At the r²SCAN level, Sr$_2$MgAg$_4$Zn$_3$ (P$\bar{4}$m2, no. 115) shows an average Bader charge of Sr of 1.40 e, an average Bader charge of Mg of 1.38 e, an average Bader charge of Ag of -0.92 e and an average Bader charge of Zn of -0.17 e.
At the r²SCAN level, Ba$_2$Pt$_6$GaP (R$\bar{3}$m, no. 166) shows an interband part of Im ε(ω) at a photon energy of 0.5 eV of 66, an interband part of Im ε(ω) at a photon energy of 0.75 eV of 42, an interband part of Im ε(ω) at a photon energy of 1 eV of 22, an interband part of Im ε(ω) at a photon energy of 1.25 eV of 20, an interband part of Im ε(ω) at a photon energy of 1.5 eV of 14 and an interband part of Im ε(ω) at a photon energy of 2 eV of 18.